Calculated properties

Formula	Symmetry	System	Functional	Remark	Result
aqueous half-reaction [MoO2(OH)(H2O)3]⁺ + e⁻ ⇌ [MoO(OH)3(H2O)] + H2O	-	-	r2SCAN-D4/SMD//B3LYP-D4 with no outer waters and a literature proton hydration energy	the same calculation in ωB97M-V/SMD missed its lab check; the method's mean absolute error on like measurements is 0.26 V	standard reduction potential vs SHE 0.06 V
Mo(CH3NCH2)(N(CH3)2)3 adsorbed on Si-terminated Mo5Si3(110)	-	-	rev-vdW-DF2	this method missed its lab check	formation energy (against Mo(s), CH4(g), NH3(g) and H2(g)) 6.77 eV
antipolar orthorhombic (Pbca) HfO2 with Al on 6.25% of the cation sites and compensating vacancies on 1.56% of the O sites, with the dopants filling adjacent cation planes in turn, normal to the polar phase's b axis	-	stress-free, Hf30Al2O63 cell	r2SCAN+rVV10	not checked against measurements	energy relative to the polar Pca21 phase -6.5 meV per formula unit
NiSi₂ (nickel disilicide)	Fm3̄m, cubic	Ge substitutional on Ni (Ge_Ni)	RPBE + defect scattering theory	not checked against measurements; the real crystal may never be dilute in its defects	residual resistivity in the dilute limit 12.3 μΩ cm per at.%